Simulation summary

[r2SCAN shifted to the HSE06 gap] Ag2PdCl2F2 in Cmce: index of refraction for a-polarized light (589 nm) = 2.10, index of refraction along b at a wavelength of 589 nm = 2.00, index of refraction for c-polarized light (589 nm) = 2.05
[r2SCAN+rVV10 shifted to the HSE06 gap] Rb3Ti3P7S25 in P6_3: index of refraction at 589 nm for light polarized perpendicular to the c-axis = 2.52, index of refraction for c-polarized light (589 nm) = 2.48